With r2SCAN+rVV10, we obtain for BaAg2SbSe4 (I222) a number of electrons in occupied 4d states per Ag atom of 9.8, a centre of gravity of the occupied Ag 4d states with respect to the Fermi energy of -4.26 eV, a number of electrons in occupied 5p states per Ba atom of 6.0, a centre of gravity of the occupied Ba 5p states with respect to the Fermi energy of -13.57 eV, a number of electrons in occupied 5s states per Sb atom of 1.8 and a centre of gravity of the occupied Sb 5s states with respect to the Fermi energy of -9.80 eV.
Calculations on Ba2Pt4Ga3Al (P-4m2) with DFT (r2SCAN) yield a number of electrons in occupied 4p states per Ga atom of 2.2, a centre of gravity of the occupied Ga 4p states with respect to the Fermi energy of -3.33 eV, a number of electrons in occupied 3p states per Al atom of 2.0 and a centre of gravity of the occupied Al 3p states with respect to the Fermi energy of -3.56 eV.